First-principles data

compound	space group	system	method	remark	result
Pt2Si	I4/mmm	0.2 at.% excess Si	RPBE + transition-state theory with r2SCAN vibrations	the same calculation in r2SCAN missed its lab check on diffusion in compounds; a lower path may exist	Arrhenius activation energy of the c-axis mass-transport diffusion coefficient of Pt (not the tracer coefficient) at 300 °C 0.95 eV; log10 of the mass-transport (non-tracer) diffusion coefficient of Pt along the c axis in cm²/s at 100 °C -17.9; log10 of the mass-transport (non-tracer) diffusion coefficient of Pt along the c axis in cm²/s at 300 °C -13.3; log10 of the mass-transport (non-tracer) diffusion coefficient of Pt along the c axis in cm²/s at 400 °C -12.1
Pt2Al3	P-3m1, No. 164	Pt-rich by 0.2 at.%	r2SCAN + transition-state theory with r2SCAN vibrations	this method missed its lab check on diffusion in compounds; a lower path may exist	local Arrhenius slope −kB ∂ln D/∂(1/T) at 300 °C for net-transport, non-tracer D of Pt within the basal plane 2.22 eV; log10 D of Pt (D in cm²/s, net transport, not tracer) at 100 °C, perpendicular to the c axis -33.4; log10 D of Pt (D in cm²/s, net transport, not tracer) at 300 °C, perpendicular to the c axis -23.6; log10 D of Pt (D in cm²/s, net transport, not tracer) at 400 °C, perpendicular to the c axis -20.6; in-plane (basal) D0 for net mass transport of Pt, non-tracer 9e-05 cm²/s; Va of basal-plane D_Pt (net-transport diffusivity, not tracer) 0.89 atomic volumes